DFT results

| formula | symmetry | theory | result |
|---|---|---|---|
| BaZrN2 | Pna21 | r²SCAN | V/N 20.1 Å³ per atom |
| Hf3Sc2Ge4 | Pnma | r²SCAN | heat of formation -0.82 eV atom⁻¹ |